First-principles data

Task: estimate the r²SCAN result for a neutral Au-on-Cu antisite defect in CuAuSn (I4/mmm, No. 139) (30-atom supercell).
Answer: mean density of states in a window of roughly ±0.4 eV centred on E_F 0.274 states/eV per atom

Q: What does r²SCAN give for L10 AgPd?
A: The mean density of states in a window of roughly ±0.4 eV centred on E_F is 0.454 states/eV per atom.

Task: estimate the r²SCAN result for vanadium substituting for W in WMo₂C₃ (P6̄m2, No. 187) (sublattice concentration 1/4).
Answer: mean density of states in a window of roughly ±0.4 eV centred on E_F 0.244 states/eV per atom

Task: estimate the rSCAN result for CrSi2-type TaGe₂.
Answer: mean density of states in a window of roughly ±0.4 eV centred on E_F 0.315 states/eV per atom

Q: What does r²SCAN+rVV10 give for a neutral Ta vacancy (next to 6 Si, 2 Ta and 4 W) in Ta2WTiSi4 (Pmm2) (32-atom cell)?
A: The mean density of states in a window of roughly ±0.4 eV centred on E_F is 0.499 states/eV per atom.

Q: What does SCAN give for C substituting for N in WC-type VN (12.5% C substitution) (remark: doubtful)?
A: The mean density of states in a window of roughly ±0.4 eV centred on E_F is 0.321 states/eV per atom.

Q: What does WC give for KNa (Pm3̄m, No. 221)?
A: The mean density of states in a window of roughly ±0.4 eV centred on E_F is 0.590 states/eV per atom.

Task: estimate the GGA-PBEsol result for Ga substituting for Pb (8-fold site) in shandite-type Ni3Pb2Se2 (R-3m) (12.5% Ga) (remark: doubtful).
Answer: mean density of states in a window of roughly ±0.4 eV centred on E_F 0.534 states/eV per atom

Q: What does GGA-PBEsol give for Nb substituting for vanadium in Fe₂VN₃ (P3m1, No. 156) (sublattice concentration 1/4) (remark: doubtful)?
A: The mean density of states in a window of roughly ±0.4 eV centred on E_F is 0.719 states/eV per atom.

Task: estimate the GGA-PBEsol result for a neutral P interstitial in WP (P-6m2) (36-atom cell).
Answer: mean density of states in a window of roughly ±0.4 eV centred on E_F 0.410 states/eV per atom

Task: estimate the GGA-PBE result for Cr substituting for V in V2H (C2/m) (1 in 24).
Answer: mean density of states in a window of roughly ±0.4 eV centred on E_F 0.669 states/eV per atom

Q: What does GGA-PBEsol give for TiV₂Fe₃ (P3̄m1, No. 164)?
A: The mean density of states in a window of roughly ±0.4 eV centred on E_F is 1.062 states/eV per atom, the degree of spin polarisation around E_F is 45.59 %, the highest spin moment of any atom is 0.828 Bohr magnetons, the direction-averaged Drude plasma frequency is 4.376 eV, the Drude plasma frequency for light polarized in the basal plane is 4.264 eV and the ħω_p,c is 4.591 eV.